| compound | symmetry | theory | remark | heat of formation [eV/atom] |
|---|---|---|---|---|
| ZrW₂AlC₂ | P6₃/mmc | DFT-LDA | doubtful: it includes the strain energy of another functional's geometry | -0.38 |